Simulation summary

NaNbSi2O7·3H2O (P1, No. 1) / PBE0 / cell volume per atom 9.8 Å^3/atom
intermetallic ScMg2Ga2Al5 (Cmmm, No. 65) / r²SCAN / formation energy -0.20 eV atom⁻¹
SrAu2Al (P63/mmc) / r2SCAN+rVV10 / formation energy -0.66 eV atom⁻¹
lanthanum silver hydride LaAgH2 (Cmcm, No. 63) / r²SCAN / magnetization M 0.00 μB/atom
intermetallic TiNb3 (Cmcm, No. 63) / r²SCAN (remark: the magnetic order is undecided) / largest atom-resolved magnetic moment 0.23 Bohr magnetons / μ_0M 0.07 T / absolute spin polarisation at the Fermi level 4 % / energy of the lowest non-ferromagnetic order relative to the ferromagnetic state 1 meV per magnetic atom
intermetallic Mg6RhCd2 (P-62m, No. 189) / PBEsol / electrical resistivity at 300 K 10.1 uOhm cm
cryolite-type Na3ScF6 / r2SCAN, of the electrons alone, at long wavelengths / Δn 0.008 / refractive index (RI) 1.413 [measured: refractive index 1.368 (β, at 589 nm, in the basal plane)]
thallium silver hafnium telluride TlAgHfTe3 (P21/m, No. 11) / r²SCAN / calculated VBM–CBM gap 0.66 eV
lithium zirconium oxide Li2ZrO3 (C2/m, No. 12) / r2SCAN+rVV10 / cell volume per atom 10.2 Å^3/atom
Tl5S2I (I4/mcm, No. 140) / r2SCAN+rVV10 / crystal density 8.25 g/cm3 / cohesion energy 2.90 eV atom⁻¹
lithium iodide LiI3 (R32, No. 155) / r2SCAN+D4, averaged at 300 K / average hole effective mass 1.17 m_e
rubidium magnesium zinc oxide Rb4MgZnO4 (I222, No. 23) / HSE06 / cell volume per atom 19.1 Å^3/atom
Mn3NiH (P-4m2) / r2SCAN, from the Fermi surface / mean plasma energy ħω_p 3.24 eV
intermetallic MgGaAl (I41/amd, No. 141) / r²SCAN / total solar absorptance of a smooth, flat surface 15 % / LSPR quality factor −ε′/ε″ (λ = 633 nm) 1.21 / R at 633 nm 82 % / visible light transmittance of a film 10 nm thick 11 %
Mg4Pt4Ag2Ge5 (I-4), wavelength: 633, thickness: 10 / PBEsol / CIELAB yellow-blue coordinate b* 34 / chroma √(a*² + b*²) 34 / total solar absorptance of a smooth, flat surface 30 % / visible light transmittance of a film 10 nm thick 51 % / hyperbolic window width ΔE 0.00 eV / variation of reflectance R with polarisation at 633 nm 1 points
Ti2NbRe (Fm-3m) / r²SCAN / total solar absorptance of a smooth, flat surface 34 % / LSPR quality factor −ε′/ε″ (λ = 633 nm) 0.00 / R at 633 nm 47 % / visible light transmittance of a film 10 nm thick 27 % / variation of reflectance R with polarisation at 633 nm 1 points / average interband ε_2 from 800 to 2500 nm 39.7
barium lead tin sulfide BaPb3SnS5 (R3m, No. 160) / r2SCAN+rVV10 / calculated VBM–CBM gap 0.81 eV
In(SH)S (R3m, No. 160) / r²SCAN (remark: without LO-TO splitting) / highest phonon wavenumber at q = 0 (without LO–TO splitting) 2303 cm^-1
La2RhIn8 (P4/mmm) / r²SCAN / highest Γ-point phonon frequency without LO–TO splitting 174 cm^-1 / lowest optic-mode frequency ω_opt,min 50 cm^-1 / in-phase vibration frequency of La and its periodic replicas 119 cm^-1
LuCdCBr (P-3m1, No. 164) / r2SCAN+D4 / calculated VBM–CBM gap 1.69 eV
strontium copper silicide SrCuSi (P63/mmc, No. 194) / r²SCAN / magnetization M 0.00 μB/atom
PbBeGeO4 (I-4, No. 82) / HSE06 (remark: without LO-TO splitting) / highest phonon wavenumber at q = 0 (without LO–TO splitting) 852 cm^-1
LaRu2GeSi (I4mm, No. 107) / r²SCAN / crystal density 8.01 g/cm3 / energy relative to the most stable decomposition products -4 meV per atom / cohesion energy 5.86 eV atom⁻¹ / total density of states (TDOS) at E_F 0.38 per eV per atom
potassium palladium chloride K2PdCl4 (P4/mmm, No. 123) / r2SCAN+rVV10 / CBM effective mass 1.06 m_e